First-principles data

DFT (PBE) gives Ag2AuIn in Fm-3m a ρ_calc of 11.49 g/cm³, a mean nearest-neighbour distance of 2.915 Å, a unit cell dimension a of 6.731 Å and a mean bond length between the Ag site and its 8 nearest neighbours of 2.915 Å.